First-principles data

Formula & Space group & Functional & Result \\
\hline
Sr2Au3Ga5 & Ibam, no. 72 & r2SCAN & width of hyperbolic range 0.00 eV; mean interband ε2 from 800 to 2500 nm 37 \\
La5Au4Zn & P4/mmm & r2SCAN & plasma frequency 4.49 eV; rms Fermi velocity 5.22 ×10⁵ m/s; resistivity times mean free path 14.2 ×10⁻¹⁶ Ω m²; lowest plasma frequency 3.78 eV; highest plasma frequency 4.80 eV; resistivity times mean free path along best axis 12.6 ×10⁻¹⁶ Ω m² \\
LiTlFe2Cl8 & C2/m, no. 12 & r²SCAN+U+rVV10 & hole mass (at 14° from c) 2.4 m_e; hole mass (along b) 6.4 m_e; hole mass (at 14° from the normal to the bc plane) 7.9 m_e \\
ScZrTe & P4/nmm, no. 129 & HSE06 & theoretical band gap 0.00 eV \\